Simulation summary

rev-vdW-DF2 run on reaction Ni(CH2CHCH2)(Cp)* → Ni(CH2CHCH2)* + (Cp)* on Si-terminated NiSi2(111) precovered with 2.6 N(CH3)2 per nm², surface cell area 1.15 nm² finished: breaking Ni-C bond distance at the TS = 2.76 Å, modulus of the imaginary harmonic frequency of the transition structure on a rigid slab = 71 1/cm, net QTAIM charge on the adsorbate in the transition state = -0.93 e, zero-point energy contribution to the forward activation barrier = -0.04 eV
rev-vdW-DF2 run on Ni(CH3)Cl* + H* -> NiCl* + CH4* step on the Al-terminated Ni2Al3(10-11) slab (remark: the saddle is only one stage's, and another may be higher; DFT didn't follow the whole path) finished: breaking Ni-C bond distance at the TS = 2.04 Å, TS C···H distance (bond formation) = 1.62 Å, modulus of the imaginary harmonic frequency of the transition structure on a rigid slab = 938 1/cm, net QTAIM charge on the adsorbate in the transition state = -2.07 e, zero-point energy contribution to the forward activation barrier = 0.03 eV